Computed values

At the r2SCAN+SOC level, Rb2LiCdF6 (#225) (remark: doubtful: the average over energy may be far from the value at the Fermi level itself, and can even change the other way) shows a density of states within about 0.4 eV of the Fermi level of 0.521 states/eV per atom.

According to MVS, Mo incorporated on the Nb sublattice (Mo_Nb) (site 3 of 7) in TiNb7Al4C4 (#156) (x_Mo = 14.3%) has a density of states within about 0.4 eV of the Fermi level of 0.366 states/eV per atom.

According to BEEF-vdW, Ga incorporated on the Zn sublattice (Ga_Zn) in La2ZnN2 (#139) (1 out of 5) has a density of states within about 0.4 eV of the Fermi level of 0.295 states/eV per atom.

According to DFT (PBEsol), Pd incorporated on the Ir sublattice (Pd_Ir) in Hf2IrAl3 (#194) (1 out of 6) has a density of states within about 0.4 eV of the Fermi level of 0.818 states/eV per atom.

According to DFT-LDA, Ca2Au4Zn3Sn (#115) has a density of states within about 0.4 eV of the Fermi level of 0.381 states/eV per atom.

According to rVV10, Sb incorporated on the Se sublattice (Sb_Se) (site 6 of 6) in HfZrPtSe6 (#156) (1 out of 24) has a density of states within about 0.4 eV of the Fermi level of 0.299 states/eV per atom.

At the DFT (PBEsol) level, C incorporated on the O sublattice (C_O) (site 2 of 3) in h-Fe3O4 (#63) (1 out of 24) shows a density of states within about 0.4 eV of the Fermi level of 0.575 states/eV per atom, a spin polarisation near the Fermi level of -5.24 %, a net spin moment of the cell of 5.758 μB and a largest spin moment on one atom of 3.540 μB.

According to MS-PBEl, a neutral vacancy on the Pd sublattice (V_Pd) in Pd6AuSn12 (#148) (supercell size: 38 atoms) has a density of states within about 0.4 eV of the Fermi level of 0.463 states/eV per atom.

According to optB88-vdW, a neutral S interstitial (S_i) in TaW3S7Te (#156) (supercell size: 36 atoms) (remark: doubtful: the cells may differ in a second way, such as a distortion that only some of them made, so their differences needn't come from the stated change) has a density of states within about 0.4 eV of the Fermi level of 0.232 states/eV per atom.

According to HSE06 hybrid DFT, Zn incorporated on the Al sublattice (Zn_Al) in Ti4Al3 (#65) (1 out of 12) has a density of states within about 0.4 eV of the Fermi level of 0.463 states/eV per atom.

According to r2SCAN meta-GGA, Al substituting for Co in YCo3Cu2 (P6/mmm) (1 in 18) has a density of states within about 0.4 eV of the Fermi level of 0.620 states/eV per atom, a spin polarisation near the Fermi level of -38.80 %, a net spin moment of the cell of 23.76 μB and a largest spin moment on one atom of 1.758 μB.

According to MS-B86bl, Sn3Sb2Se6 (#162) (remark: doubtful) has a density of states within about 0.4 eV of the Fermi level of 0.138 states/eV per atom.

At the HSE06 hybrid DFT level, NbPd14Ag (#123) shows a density of states within about 0.4 eV of the Fermi level of 0.677 states/eV per atom.

At the BLYP level, Ti2In5 (#127) shows a density of states within about 0.4 eV of the Fermi level of 0.692 states/eV per atom.

According to TASK, SrYGa (P4/nmm) has a density of states within about 0.4 eV of the Fermi level of 0.196 states/eV per atom.

According to DFT (PBEsol), Ta incorporated on the vanadium sublattice (Ta_V) (site 4 of 4) in HfV8Mo3 (#156) (1 out of 24) has a density of states within about 0.4 eV of the Fermi level of 0.836 states/eV per atom.

At the r2SCAN+SOC level, a neutral F interstitial in Zr3TiTe8 (C2/m) (24-atom cell) shows a density of states within about 0.4 eV of the Fermi level of 0.286 states/eV per atom.

At the r2SCAN+SOC level, As incorporated on the Ge sublattice (As_Ge) in CaYPd5Ge2 (#123) (1 out of 8) shows a density of states within about 0.4 eV of the Fermi level of 0.438 states/eV per atom.

According to rVV10, Sb incorporated on the In sublattice (Sb_In) (site 1 of 2) in In3Te4 (#166) (1 out of 12) has a density of states within about 0.4 eV of the Fermi level of 0.346 states/eV per atom.

According to HSE06 hybrid DFT, a neutral Ta-on-Cu antisite in TiTaCu2Ge4 (P4mm) (32-atom cell) has a density of states within about 0.4 eV of the Fermi level of 0.230 states/eV per atom.

According to HSE06 hybrid DFT, a neutral vacancy on the Zr sublattice (V_Zr) in ZrAsS (#12) (supercell size: 30 atoms) has a density of states within about 0.4 eV of the Fermi level of 0.184 states/eV per atom.

At the r2SCAN meta-GGA level, Sr3MgO (#221) shows a density of states within about 0.4 eV of the Fermi level of 0.671 states/eV per atom.

According to r2SCAN meta-GGA, ScTiIr (#157) has a density of states within about 0.4 eV of the Fermi level of 0.990 states/eV per atom.

At the DFT-LDA level, SrAlSi2 (#164) shows a density of states within about 0.4 eV of the Fermi level of 0.233 states/eV per atom.

According to DFT (PBEsol), TiNb3Co8Al4 (#221) has a density of states within about 0.4 eV of the Fermi level of 0.549 states/eV per atom, a spin polarisation near the Fermi level of 32.55 %, a largest spin moment on one atom of 0.891 μB, a magnetocrystalline anisotropy (positive for an easy axis) of 0.000 meV/atom, a magnetocrystalline anisotropy per volume (positive for an easy axis) of 0.000 MJ/m³ and an orbital moment of the most magnetic element of 0.029 μB.

At the optB86b-vdW level, a neutral Mg-on-Ir antisite (site 2 of 2) in Mg3Ir2ZnSi2 (P3m1) (32-atom cell) shows a density of states within about 0.4 eV of the Fermi level of 0.207 states/eV per atom.

At the r2SCAN meta-GGA level, Pt3In2Sb (#63) shows a density of states within about 0.4 eV of the Fermi level of 0.349 states/eV per atom.

At the DFT (PBEsol) level, Pb incorporated on the Si sublattice (Pb_Si) in C54 TiSi2 (1 out of 24) shows a density of states within about 0.4 eV of the Fermi level of 0.379 states/eV per atom.

According to HISS, a neutral Mg-on-Si antisite (Mg_Si) (3-fold site) in MgLaSi2 (#141) (supercell size: 32 atoms) has a density of states within about 0.4 eV of the Fermi level of 0.178 states/eV per atom.

At the TPSS level, Ta incorporated on the Ti sublattice (Ta_Ti) in Ti2Al5 (#139) (1 out of 10) shows a density of states within about 0.4 eV of the Fermi level of 0.680 states/eV per atom.

According to vdW-DF3-opt1, Zr incorporated on the Ta sublattice (Zr_Ta) (12-fold site) in Ta3B2 (#127) (1 out of 24) (remark: doubtful: the average over energy may be far from the value at the Fermi level itself, and can even change the other way) has a density of states within about 0.4 eV of the Fermi level of 0.320 states/eV per atom.

According to DFT (PBEsol), Ni incorporated on the Ir sublattice (Ni_Ir) in TiFeIrIn (#216) (1 out of 8) has a density of states within about 0.4 eV of the Fermi level of 0.433 states/eV per atom, a spin polarisation near the Fermi level of 6.65 %, a net spin moment of the cell of 1.244 μB and a largest spin moment on one atom of 0.280 μB.